When an isolated slab with 6 metal-atom layers built from bulk P42/nmc ZrO$_2$ in the (110) orientation (orientation given for a 3.6 × 3.6 × 5.2 Å bulk cell, each surface carrying 1 adsorbed HCl per 26 Å²) is calculated with r2SCAN+rVV10 (remark: not checked against measurements; the bare film is only metastable; it may have no barrier to the lower form; sensitive to the arrangement of H; only metastable), the ΔIP vs. bare film (bulk VBM reference, mean of both surfaces) is -0.24 eV.